Computed values

CsRbMgI4 in Cmmm
functional: vdW-DF2
CBM effective mass: 0.41 m_e

Hf5S2Se6Te2 in P3m1, -1.2% biaxial strain in the (0001) plane
functional: rev-vdW-DF2
average DOS within approximately ±0.4 eV of the Fermi level: 0.214 states/eV per atom
strain energy: 2.975 meV/atom
average in-plane stress (tensile positive): -1.461 GPa